First-principles data

MgZn2WN4 (I-42m) by r2SCAN (remark: signs depend on the cell's orientation) → piezoelectric strain constant d14 -2.7 pC/N, piezoelectric strain constant d36 -5.6 pC/N
InP4N7 (Pmn21) by r2SCAN (remark: signs depend on the cell's orientation) → piezoelectric strain constant d15 -1.2 pC/N, piezoelectric strain constant d24 -0.6 pC/N, piezoelectric strain constant d31 -2.2 pC/N, piezoelectric strain constant d32 -1.6 pC/N, piezoelectric strain constant d33 0.3 pC/N
Al2CTe (I-42d) by r2SCAN (remark: signs depend on the cell's orientation) → piezoelectric strain constant d14 1.6 pC/N, piezoelectric strain constant d36 4.4 pC/N
Bi3TiSbO9 (P21) by r2SCAN (remark: signs depend on the cell's orientation) → piezoelectric strain constant d14 -9.8 pC/N, piezoelectric strain constant d16 22.7 pC/N, piezoelectric strain constant d21 12.3 pC/N, piezoelectric strain constant d22 24.1 pC/N, piezoelectric strain constant d23 5.4 pC/N, piezoelectric strain constant d25 -8.2 pC/N
CuAlGeSe4 (I-4) by r2SCAN (remark: signs depend on the cell's orientation) → piezoelectric strain constant d14 1.3 pC/N, piezoelectric strain constant d15 1.4 pC/N, piezoelectric strain constant d31 0.5 pC/N, piezoelectric strain constant d36 2.3 pC/N
Ni2GaSbO6 (R3) by r2SCAN+U and HSE06 (remark: signs depend on the cell's orientation) → piezoelectric strain constant d11 -0.8 pC/N, piezoelectric strain constant d14 0.4 pC/N, piezoelectric strain constant d15 6.3 pC/N, piezoelectric strain constant d22 1.5 pC/N, piezoelectric strain constant d31 0.8 pC/N, piezoelectric strain constant d33 -0.1 pC/N
BaAu2SnS4 (C2221) by r2SCAN+rVV10 and r2SCAN (remark: signs depend on the cell's orientation) → piezoelectric strain constant d14 4.5 pC/N, piezoelectric strain constant d25 2.6 pC/N, piezoelectric strain constant d36 -4.0 pC/N
TeSe3O (P1) by r2SCAN+rVV10 and r2SCAN (remark: signs depend on the cell's orientation) → piezoelectric strain constant d11 63.6 pC/N, piezoelectric strain constant d12 -6.0 pC/N, piezoelectric strain constant d13 -14.5 pC/N, piezoelectric strain constant d14 -22.0 pC/N, piezoelectric strain constant d15 11.8 pC/N, piezoelectric strain constant d16 -26.5 pC/N
defect chalcopyrite HgIn2Te4 (I-4) by r2SCAN+rVV10 and r2SCAN (remark: signs depend on the cell's orientation) → piezoelectric strain constant d14 9.6 pC/N, piezoelectric strain constant d15 -0.5 pC/N, piezoelectric strain constant d31 0.6 pC/N, piezoelectric strain constant d36 10.9 pC/N
Zn7P10 (Fdd2) by r2SCAN (remark: signs depend on the cell's orientation) → piezoelectric strain constant d15 -1.6 pC/N, piezoelectric strain constant d24 -2.7 pC/N, piezoelectric strain constant d31 3.6 pC/N, piezoelectric strain constant d32 0.2 pC/N, piezoelectric strain constant d33 -7.2 pC/N
Mn2VO3(PO4) (Cm) by r2SCAN+U and HSE06 (remark: signs depend on the cell's orientation) → piezoelectric strain constant d11 58.5 pC/N, piezoelectric strain constant d12 -8.5 pC/N, piezoelectric strain constant d13 -24.4 pC/N, piezoelectric strain constant d15 -16.5 pC/N, piezoelectric strain constant d24 -1.9 pC/N, piezoelectric strain constant d26 -0.5 pC/N
Ag2GeTeS2 (Imm2) by r2SCAN+rVV10 and r2SCAN (remark: signs depend on the cell's orientation) → piezoelectric strain constant d15 -6.2 pC/N, piezoelectric strain constant d24 16.0 pC/N, piezoelectric strain constant d31 -7.6 pC/N, piezoelectric strain constant d32 5.7 pC/N, piezoelectric strain constant d33 3.3 pC/N